DFT results

At the r2SCAN+rVV10 level, the etch step *HfCl2 + *O + HF(g) + H2O(g) → *HfCl2-F + *O-H + H2O(g) (HF splitting its H-F bond over HfCl2 and O, with H2O as the proton's relay) on chlorinated monoclinic HfO2(-111) holding 2.3 terminal Cl atoms and 6.9 bridging Cl atoms per nm² (at a site where one Hf atom starts bonded to O at 1.98, O at 2.03, O at 2.06, O at 2.17, O at 2.31, Cl at 2.42, Cl at 2.73 Å, 1.31 nm² cell) (remark: includes the strain of a crowded layer) shows a TS Bader partial charge on the reacting Hf atom of 2.71 e and a TS Bader partial charge on the reacting F atom of -0.75 e.